MgHfAuZn (space group #216) | DFT-r2SCAN | interband imaginary permittivity ε″ at 0.5 eV 0.72 | interband imaginary permittivity ε″ at 0.75 eV 16 | interband imaginary permittivity ε″ at 1 eV 38 | interband imaginary permittivity ε″ at 1.25 eV 35 | interband imaginary permittivity ε″ at 1.5 eV 21 | interband imaginary permittivity ε″ at 2 eV 12
YMgPdZn (space group F-43m) | DFT-r2SCAN | interband imaginary permittivity ε″ at 3 eV 9.2 | interband imaginary permittivity ε″ at 5 eV 6.3
BaPt₂Ga₄ (space group #71) | DFT-r2SCAN | interband imaginary permittivity ε″ at 0.5 eV 67 | interband imaginary permittivity ε″ at 0.75 eV 45 | interband imaginary permittivity ε″ at 1 eV 27 | interband imaginary permittivity ε″ at 1.25 eV 25 | interband imaginary permittivity ε″ at 1.5 eV 21 | interband imaginary permittivity ε″ at 2 eV 13
YRuIn3 (space group Pm-3m) | DFT-r2SCAN | interband imaginary permittivity ε″ at 3 eV 15 | interband imaginary permittivity ε″ at 5 eV 8.7
Ca₂RhPtSn₄ (space group #38) | DFT-r2SCAN | interband imaginary permittivity ε″ at 3 eV 13 | interband imaginary permittivity ε″ at 5 eV 7.4
CaLa₂ZnN (space group #123) | r²SCAN+rVV10 | interband imaginary permittivity ε″ at 0.5 eV 36 | interband imaginary permittivity ε″ at 0.75 eV 22 | interband imaginary permittivity ε″ at 1 eV 16 | interband imaginary permittivity ε″ at 1.25 eV 10 | interband imaginary permittivity ε″ at 1.5 eV 13 | interband imaginary permittivity ε″ at 2 eV 12
SrPd₅ (space group #191) | DFT-r2SCAN | interband imaginary permittivity ε″ at 0.5 eV 35 | interband imaginary permittivity ε″ at 0.75 eV 36 | interband imaginary permittivity ε″ at 1 eV 40 | interband imaginary permittivity ε″ at 1.25 eV 40 | interband imaginary permittivity ε″ at 1.5 eV 29 | interband imaginary permittivity ε″ at 2 eV 17
Sc₆GeAs₂Se₃ (space group #12) | DFT-r2SCAN | interband imaginary permittivity ε″ at 3 eV 8.9 | interband imaginary permittivity ε″ at 5 eV 8.9
Tl₅TaSe₆ (space group #12) | r²SCAN+rVV10 | interband imaginary permittivity ε″ at 0.5 eV 39 | interband imaginary permittivity ε″ at 0.75 eV 14 | interband imaginary permittivity ε″ at 1 eV 7.9 | interband imaginary permittivity ε″ at 1.25 eV 6.9 | interband imaginary permittivity ε″ at 1.5 eV 8.3 | interband imaginary permittivity ε″ at 2 eV 12
Zr₂MnZn (space group #123) | DFT-r2SCAN | interband imaginary permittivity ε″ at 3 eV 14 | interband imaginary permittivity ε″ at 5 eV 8.8
SrAu2Sn (space group Pnma) | DFT-r2SCAN | interband imaginary permittivity ε″ at 3 eV 11 | interband imaginary permittivity ε″ at 5 eV 4.9
Mg₂Ir₂AgZn₅ (space group #127) | DFT-r2SCAN | interband imaginary permittivity ε″ at 0.5 eV 99 | interband imaginary permittivity ε″ at 0.75 eV 67 | interband imaginary permittivity ε″ at 1 eV 59 | interband imaginary permittivity ε″ at 1.25 eV 34 | interband imaginary permittivity ε″ at 1.5 eV 21 | interband imaginary permittivity ε″ at 2 eV 17
C16 Zr₂Fe | DFT-r2SCAN | interband imaginary permittivity ε″ at 0.5 eV 101 | interband imaginary permittivity ε″ at 0.75 eV 77 | interband imaginary permittivity ε″ at 1 eV 53 | interband imaginary permittivity ε″ at 1.25 eV 37 | interband imaginary permittivity ε″ at 1.5 eV 30 | interband imaginary permittivity ε″ at 2 eV 21
LuNiSn₄ (space group #65) | DFT-r2SCAN | interband imaginary permittivity ε″ at 3 eV 18 | interband imaginary permittivity ε″ at 5 eV 7.4
Ti₆FeZn (space group #139) | DFT-r2SCAN | interband imaginary permittivity ε″ at 3 eV 18 | interband imaginary permittivity ε″ at 5 eV 5.8
Zr₂Fe₂Ga (space group #127) | DFT-r2SCAN | interband imaginary permittivity ε″ at 3 eV 17 | interband imaginary permittivity ε″ at 5 eV 11
YAu₈In₂ (space group #12) | DFT-r2SCAN | interband imaginary permittivity ε″ at 3 eV 7.7 | interband imaginary permittivity ε″ at 5 eV 5.4
TiCuZn (space group #189) | DFT-r2SCAN | interband imaginary permittivity ε″ at 0.5 eV 45 | interband imaginary permittivity ε″ at 0.75 eV 44 | interband imaginary permittivity ε″ at 1 eV 49 | interband imaginary permittivity ε″ at 1.25 eV 37 | interband imaginary permittivity ε″ at 1.5 eV 32 | interband imaginary permittivity ε″ at 2 eV 23
Ti₈In₄BN₃ (space group #164) | DFT-r2SCAN | interband imaginary permittivity ε″ at 0.5 eV 44 | interband imaginary permittivity ε″ at 0.75 eV 34 | interband imaginary permittivity ε″ at 1 eV 29 | interband imaginary permittivity ε″ at 1.25 eV 28 | interband imaginary permittivity ε″ at 1.5 eV 26 | interband imaginary permittivity ε″ at 2 eV 20
Hf₄IrPt₃ (space group #25) | DFT-r2SCAN | interband imaginary permittivity ε″ at 3 eV 15 | interband imaginary permittivity ε″ at 5 eV 13
HfTa₅Nb₆ (space group #71) | DFT-r2SCAN | interband imaginary permittivity ε″ at 3 eV 17 | interband imaginary permittivity ε″ at 5 eV 20
Y₂Mg₃Au₂ (space group #12) | DFT-r2SCAN | interband imaginary permittivity ε″ at 0.5 eV 74 | interband imaginary permittivity ε″ at 0.75 eV 57 | interband imaginary permittivity ε″ at 1 eV 41 | interband imaginary permittivity ε″ at 1.25 eV 27 | interband imaginary permittivity ε″ at 1.5 eV 21 | interband imaginary permittivity ε″ at 2 eV 14
ScTi₂NiIr₂Al₃ (space group #38) | DFT-r2SCAN | interband imaginary permittivity ε″ at 0.5 eV 34 | interband imaginary permittivity ε″ at 0.75 eV 22 | interband imaginary permittivity ε″ at 1 eV 31 | interband imaginary permittivity ε″ at 1.25 eV 43 | interband imaginary permittivity ε″ at 1.5 eV 42 | interband imaginary permittivity ε″ at 2 eV 24
Y₃AlSe₂ (space group #71) | r²SCAN+rVV10 | interband imaginary permittivity ε″ at 0.5 eV 16 | interband imaginary permittivity ε″ at 0.75 eV 26 | interband imaginary permittivity ε″ at 1 eV 24 | interband imaginary permittivity ε″ at 1.25 eV 21 | interband imaginary permittivity ε″ at 1.5 eV 14 | interband imaginary permittivity ε″ at 2 eV 11